Computed values

[r2SCAN] MgLaCuAu (R3m, No. 160): ρ = 7.885 g/cm^3, mean NN distance = 2.795 Å, length of lattice vector a = 4.637 Å, c lattice constant = 14.38 Å, mean Cu-site bond distance (CN = 10) = 2.969 Å
[r2SCAN] Zn (Fm-3m, No. 225): N(E) within ~0.2 eV of E_F = 0.303 states/eV per atom, free-carrier plasma energy averaged over all directions = 11.67 eV, (ρλ)_avg over directions = 5.951 10⁻¹⁶ Ω m²; vs expt.: Zn (P63/mmc): plasma energy 10.01 eV